DFT results

Ba2MoO8W (P2/c) (superlattice with 2/2 periodicity) was studied in DFT-r2SCAN, where its theoretical E_gap equals 4.50 eV.
Within AM05, Bi2CuIn4NiPd2 (P3m1) (superlattice with 2/2 periodicity) is found to have a theoretical E_gap of 0.00 eV.